DFT results

At the ωB97M-V/SMD//B3LYP-D4 level, the third transition state in the aqueous cleavage of the Hf-N bond of Hf(NH2)3-NHHf(NH2)3 (a cluster model of a nitrogen-rich nitride of Hf) by HF2⁻ (3 further explicit waters, etchant at 1 mol/L, a path on which the metal first binds the new group; at this point: Hf-F forms) shows a Wiberg bond index (WBI) for the Hf-N bond to the departing group of 0.53, an IAO charge on the central Hf atom of 1.63 e, an IAO atomic charge on the departing N atom of -0.96 e and a Wiberg bond order (WBO) of the forming hafnium–fluorine bond of 0.08.